{"compound": "monoclinic Cl4OReTl", "space_group": "#12", "method": "r2SCAN+rVV10 shifted to the HSE06 gap", "refractive index in the long-wavelength limit": 3.06, "ion-clamped dielectric constant": 9.36, "real refractive index (589 nm)": 1.80, "long-wavelength refractive-index anisotropy": 1.816, "refractive-index anisotropy at 589 nm": 1.928, "optical absorption edge at 1 μm⁻¹ (direct transitions only) [eV]": 1.08}
{"compound": "tetragonal B2IrTi2", "space_group": "#127", "method": "r2SCAN", "Fermi-level density of states [per eV per atom]": 0.42}
{"compound": "cubic Ba2FeO6Sb", "space_group": "#225", "method": "r2SCAN+U", "highest spin moment in any atom-centred sphere [Bohr magnetons]": 4.02}
{"compound": "rhombohedral C3NS4Y8", "space_group": "#166", "method": "r2SCAN", "Vzz(C) [×10²¹ V/m²]": 0.32, "carbon electric field gradient (EFG) asymmetry parameter": 0.52, "Vzz(N) [×10²¹ V/m²]": 0.34, "nitrogen electric field gradient (EFG) asymmetry parameter": 0.00, "abs(CQ) for N [MHz]": 0.169, "highest zero-field quadrupole resonance frequency of the N nuclei [MHz]": 0.126}
{"compound": "CaMnSbO6", "space_group": "P-31c", "method": "r2SCAN+U", "E_form [eV per atom]": -1.99}
{"compound": "tetragonal As8Ni3Zr4", "space_group": "#115", "method": "r2SCAN", "σ_abs/V for a small spherical nanoparticle in water at λ = 400–700 nm [μm²/μm³]": 14, "σ_abs/V for a small spherical nanoparticle in water at λ = 700–1350 nm [μm²/μm³]": 4.1}
{"compound": "Sc2Ti2Sb2N", "space_group": "I4/mmm", "method": "r2SCAN", "abs(CQ) for Ti [MHz]": 53.9, "highest zero-field quadrupole resonance frequency of the Ti nuclei [MHz]": 11.5, "Vzz(Sb) [×10²¹ V/m²]": -1.20, "antimony electric field gradient (EFG) asymmetry parameter": 0.74, "abs(CQ) for Sb [MHz]": 15.7, "highest zero-field quadrupole resonance frequency of the Sb nuclei [MHz]": 4.34}
{"compound": "KAgHF6", "space_group": "P1", "method": "r2SCAN shifted to the HSE06 gap", "refractive index (589 nm, 44° from c)": 1.76, "refractive index at 589 nm in a direction 46° from the a axis": 1.81, "refractive index (589 nm, 48° from c)": 1.89}
{"compound": "Pb2(HF2)(PF6)F2", "space_group": "P-1", "method": "r2SCAN+rVV10", "slope of Eg versus pressure [meV/GPa]": 0.9, "calculated volumetric deformation potential of the energy gap [eV]": -0.04, "calculated slope of the minimum direct gap vs. ln(V/V0) [eV]": -0.04, "bulk modulus of elasticity [GPa]": 42.9}
{"compound": "rhombohedral NP3S3Y8", "space_group": "#166", "method": "r2SCAN", "absorptive part ε2 of the interband dielectric function averaged from 800 to 2500 nm": 16}
{"compound": "Zn2InTaN4", "space_group": "Pmn21", "method": "r2SCAN", "Ta 5d electron count per atom (filled states)": 2.8, "occupied Ta 5d band centre relative to the VBM [eV]": -3.09, "N 2p electron count per atom (filled states)": 4.4, "occupied N 2p band centre relative to the VBM [eV]": -2.43}
{"compound": "triclinic AgBaCr2O8", "space_group": "#2", "method": "HSE06", "calculated Eg (direct) [eV]": 1.90}